PBEsol run on As4 Nb1 S4 Ta3 [Pm] finished: average DOS within approximately ±0.4 eV of the Fermi level = 0.587 states/eV per atom, Hill-averaged shear modulus GH = 50.81 GPa, Hill Young's modulus EH = 136.0 GPa, VRH Poisson's ratio = 0.338, polycrystalline longitudinal sound velocity = 4.960 km/s, transverse wave speed cT in a polycrystalline solid = 2.454 km/s
HSE12s run on Ag2 Ba1 Sn2 [Fmmm] finished: average DOS within approximately ±0.4 eV of the Fermi level = 0.345 states/eV per atom